DFT (PBEsol) predicts that tetragonal BiNaS₂ (#141) (-2% biaxial strain in the (001) plane) has an effective mass of electrons of 0.14 mₑ.